Q: What does hybrid DFT (HSE06) give for Be2NI (P-42_1m)?
A: The calculated E_gap is 2.02 eV.

Q: What does DFT (r2SCAN) give for V2ReO6 (C2/m)?
A: The ρ is 6.86 g/cm^3, the energy above the convex hull of competing phases is 16 meV atom⁻¹, the crystal binding energy relative to isolated atoms is 6.06 eV atom⁻¹ and the density of states at the Fermi level is 0.34 per eV per atom.

Task: estimate the r2SCAN+D4 result for ScTeI (Pmmn) (remark: the crystal is unstable).
Answer: ΔE for I(s) release 1.35 eV atom⁻¹

Q: What does DFT (r2SCAN) give for Sr4Bi2O (I4/mmm)?
A: The volume is 31.6 Å^3/atom.